DFT results

Crystal, Symmetry, System, Method, Remark, Result
MnFe3Se4, P-42m, -, PBEsol, -, length of lattice vector a 5.330 Å; lattice constant c 5.297 Å
CaGaZn3, #42, -, PBEsol, -, density of states N(E) averaged over approximately E_F ± 0.4 eV 0.416 states/eV per atom
BaRhPdBi2, P21/m, -, SevenNet-0 (machine-learned potential), without LO-TO splitting, highest phonon wavenumber at q = 0 (without LO–TO splitting) 157 cm⁻¹
F6GaY, #225, -, HISS, -, computed max. energy gap near E_F 10.25 eV; computed ε(lowest unoccupied) − ε(highest occupied) 10.25 eV
VMoFe2, P4/mmm, -, r2SCAN-L, doubtful: it includes the strain energy of another functional's geometry, heat of formation 0.05 eV/atom
(100) Au2Pd5Te surface, #139, 8.1 Å thick film, HSE06, doubtful: it includes the strain energy of another functional's geometry, surface energy per unit area 1.05 J m⁻²
(11-20) CaSSeY surface, #160, 7.9 Å thick film, HISS, doubtful: it includes the strain energy of another functional's geometry, surface energy per unit area 1.05 J m⁻²
InLa3O6, #36, "Cd_In center, site fraction 1/4", DD-PBE0, doubtful, computed max. energy gap near E_F 2.636 eV
BiF5Ni, #15, "Pb_Bi center, site fraction 1/4", PBEsol+DMFT, not the ground state, largest long-lived d-shell local moment in the paramagnetic state 1.916 μ_B; largest instantaneous d-shell moment m_inst 1.940 μ_B
Co2Nb, #227, "Cr_Nb center, site fraction 1/8", PBEsol+DMFT, -, largest long-lived d-shell local moment in the paramagnetic state 2.778 μ_B; largest instantaneous d-shell moment m_inst 3.237 μ_B
BrCoSe, #59, "2D form, number of layers: 1", rVV10, doubtful, spin polarisation of the electronic states near the Fermi level 2.23 %
Ag2Ta3, #139, -, PBEsol, without LO-TO splitting, highest phonon wavenumber at q = 0 (without LO–TO splitting) 184 cm⁻¹
Se4SnV, #2, -, r2SCAN+rVV10, -, bulk elastic modulus 35 GPa
Sr5IrSnN2, P4/mmm, "neutral Ir-on-Sn antisite, 36-atom cell, from the pure elements", r2SCAN+D3(BJ), not the ground state, formation energy E_f 3.40 eV
(11-20) CGe6Si surface, #160, 3.8 Å thick film, HISS, -, computed band gap E_g 1.17 eV
GeSi2C3, Cm, "neutral C vacancy (site 3 of 3), 54-atom cell", HSE06, -, computed max. energy gap near E_F 0.504 eV; computed ε(lowest unoccupied) − ε(highest occupied) 0.504 eV
IrF3, R-3c, "(11-20) surface, 4.9 Å film", HISS+SOC, -, ionization potential (IP) 8.34 eV
Hf3S6Se4Zr2, #156, "neutral V_Hf center (next to 6 Se), supercell size: 45 atoms", r2SCAN+D3(BJ), -, average outward relaxation of the first-neighbor shell around the defect -0.121 Å; max. displacement of host atoms 0.127 Å
MgCd2Zn2S5, Imm2, -, PBEsol, -, atomic volume 22.0 Å³ per atom
Ge2PtTi6, #189, "neutral V_Ge center, supercell size: 27 atoms", HSE12s, -, density of states N(E) averaged over approximately E_F ± 0.4 eV 0.799 states/eV per atom
AgAl6NiRu2, #38, "neutral V_Ru center (next to 1 Ag, 9 Al and 4 Ru), supercell size: 30 atoms", HSE06, -, density of states N(E) averaged over approximately E_F ± 0.4 eV 0.196 states/eV per atom
(110) AlCrFeHf surface, #216, 6.5 Å thick film, LDA, -, work function φ 4.24 eV
TaAu5, C2/m, "(100) surface, 17.9 Å film", r²SCAN, -, density of states N(E) averaged over approximately E_F ± 0.2 eV 0.423 states/eV per atom
(010) HNSr surface, #62, 5.8 Å thick film, HSE12, -, ionization potential (IP) 3.32 eV